First-principles data

Compound	Symmetry	expt.	Theory	Remark	Formation energy [eV/atom]
rutile vanadium(IV) oxide	-	formation enthalpy -713 kJ/mol (tetragonal)	TPSS	-	-2.32
SnPbSe2	P4/mmm	-	r2SCAN	-	-0.55
KSn2Br5	I4/mcm	-	SCAN	doubtful: it includes the strain energy of another functional's geometry	-1.23
SnHfSiO6	P2	-	MACE-MPA-0 (machine-learned potential)	-	-2.60
Ca2AgInO4	P4/mmm	-	SevenNet-0 (machine-learned potential)	-	-1.69
NiZn	R-3m	-	PBE	-	-0.14
Nb3TiO8	Cmmm	-	PBE	-	-2.64
Sc3GaN4	C2/m	-	PET-OMAD-S+D3(BJ) (machine-learned potential)	-	-1.71